{"compound": "amorphous mixed oxide of indium, gallium and zinc in the atomic proportions 3:1:1", "system": "O atom (bonded to 3 In and 1 Zn; 2.91 Å from the defect) at interstitial H (charge -1; as a hydroxyl; nearest metals In at 2.7 Å, In at 2.7 Å, In at 2.7 Å, In at 2.8 Å and Ga at 3.1 Å)", "method": "HSE06 on r²SCAN geometries", "remark": "such values missed their lab check; a learned potential made the glass; metals trap two of the electrons, and in HSE06 such forms are almost never as stable as charge +1; includes a lasting rearrangement of the glass", "quadrupole coupling C_Q of ¹⁷O [MHz]": 3.67}
{"compound": "Ga2O3 in the amorphous state", "system": "O atom (bonded to 3 Ga; 3.87 Å from the defect) at interstitial H (charge -1; as H on metal; nearest metals Ga at 1.6 Å, Ga at 2.0 Å, Ga at 2.7 Å, Ga at 2.9 Å and Ga at 2.9 Å)", "method": "HSE06 on r²SCAN geometries", "remark": "such values missed their lab check; a learned potential made the glass; usually not the lowest form at this charge", "quadrupole coupling C_Q of ¹⁷O [MHz]": 4.45}
{"compound": "In-Ga-O in the amorphous phase (In:Ga at. ratio 2:1)", "system": "O atom (bonded to 2 In and 1 Ga; 2.99 Å from the defect) at an O vacancy holding one H (charge +1; as H on metal; the missing O was bonded to 2 In and 1 Ga; nearest metals In at 1.9 Å, Ga at 2.0 Å, In at 2.5 Å, In at 3.4 Å and In at 3.4 Å)", "method": "HSE06 on r²SCAN geometries", "remark": "such values missed their lab check; a learned potential made the glass", "quadrupole coupling C_Q of ¹⁷O [MHz]": 4.52}
{"compound": "Ga-Zn-O in the amorphous phase (Ga:Zn at. ratio 5:1)", "system": "O atom (bonded to 3 Ga at 1.80 to 2.01 Å) (the lower in coupling of 2 such), melt-quench model no. 6, without defects", "method": "HSE06 on r²SCAN geometries", "remark": "such values missed their lab check; a learned potential made the glass", "quadrupole coupling C_Q of ¹⁷O [MHz]": 4.33}
{"compound": "Ga-Zn-O in the amorphous phase (Ga:Zn at. ratio 1:2)", "system": "O atom (bonded to 1 Ga and 2 Zn; 2.66 Å from the defect) at interstitial H (charge -1; as H on metal; nearest metals Ga at 1.6 Å, Zn at 1.7 Å, Zn at 2.8 Å, Ga at 3.1 Å and Zn at 3.4 Å)", "method": "r2SCAN", "remark": "such values missed their lab check; a learned potential made the glass; usually not the lowest form at this charge; includes a lasting rearrangement of the glass", "quadrupole coupling C_Q of ¹⁷O [MHz]": 4.91, "field-gradient asymmetry η": 0.60}
{"compound": "In-Zn-O in the amorphous phase (In:Zn at. ratio 1:1)", "system": "O atom (bonded to 2 In and 2 Zn; 3.89 Å from the defect) at interstitial H (charge -1; as a hydroxyl; nearest metals In at 2.5 Å, In at 2.7 Å, In at 2.8 Å, In at 2.8 Å and In at 3.1 Å)", "method": "r2SCAN", "remark": "such values missed their lab check; a learned potential made the glass; it may ionize in a larger cell; metals trap two of the electrons, and in HSE06 such forms are almost never as stable as charge +1", "quadrupole coupling C_Q of ¹⁷O [MHz]": -1.96, "field-gradient asymmetry η": 0.57}
{"compound": "amorphous In-Zn oxide (In:Zn = 5:1)", "system": "O atom (bonded to 3 In at 2.07 to 2.14 Å), defect-free, quenched sample 4", "method": "HSE06 on r²SCAN geometries", "remark": "such values missed their lab check; a learned potential made the glass", "quadrupole coupling C_Q of ¹⁷O [MHz]": 5.62}
{"compound": "In-Zn-O in the amorphous phase (In:Zn at. ratio 1:2)", "system": "O atom (bonded to 2 In and 2 Zn; 3.23 Å from the defect) at an O vacancy holding two H (charge 0; as two H on metals; the missing O was bonded to 2 In and 2 Zn; nearest metals In at 2.1 Å, Zn at 2.2 Å, Zn at 2.4 Å, In at 2.8 Å and Zn at 3.0 Å)", "method": "HSE06 on r²SCAN geometries", "remark": "such values missed their lab check; a learned potential made the glass; includes a lasting rearrangement of the glass", "quadrupole coupling C_Q of ¹⁷O [MHz]": 2.15}
{"compound": "amorphous In-Ga-Zn oxide (In:Ga:Zn = 2:3:1)", "system": "O atom (bonded to 1 In and 3 Ga at 1.91 to 2.18 Å), defect-free, quenched sample 8", "method": "HSE06 on r²SCAN geometries", "remark": "such values missed their lab check; a learned potential made the glass", "quadrupole coupling C_Q of ¹⁷O [MHz]": -2.89}
{"compound": "amorphous In-Ga oxide (In:Ga = 1:2)", "system": "O atom (bonded to 3 Ga at 1.85 to 1.94 Å), defect-free, quenched sample 7", "method": "r2SCAN", "remark": "such values missed their lab check; a learned potential made the glass", "quadrupole coupling C_Q of ¹⁷O [MHz]": 6.16, "field-gradient asymmetry η": 0.38}
{"compound": "In-Zn-O in the amorphous phase (In:Zn at. ratio 2:1)", "system": "O atom (bonded to 4 In; 3.34 Å from the defect) at interstitial H (charge -1; as a hydroxyl; nearest metals In at 2.2 Å, In at 2.5 Å, Zn at 2.5 Å, In at 2.9 Å and Zn at 3.2 Å)", "method": "HSE06 on r²SCAN geometries", "remark": "such values missed their lab check; a learned potential made the glass; it may ionize in a larger cell; metals trap two of the electrons, and in HSE06 such forms are almost never as stable as charge +1", "quadrupole coupling C_Q of ¹⁷O [MHz]": 1.65}
{"compound": "amorphous mixed oxide of indium, gallium and zinc in the atomic proportions 1:3:2", "system": "O atom (bonded to 2 In, 1 Ga and 1 Zn; 2.91 Å from the defect) at an O vacancy with one H 2.1 Å away (charge -1; as H on metal; the missing O was bonded to 1 In, 1 Ga and 1 Zn; the metals nearest to the vacant site are Zn at 1.5 Å, Ga at 1.6 Å, In at 2.4 Å, Ga at 3.1 Å and Zn at 3.3 Å)", "method": "HSE06 on r²SCAN geometries", "remark": "such values missed their lab check; a learned potential made the glass; the structure isn't a minimum in HSE06; metals trap two of the electrons, and in HSE06 such forms are almost never as stable as charge +1", "quadrupole coupling C_Q of ¹⁷O [MHz]": 2.58}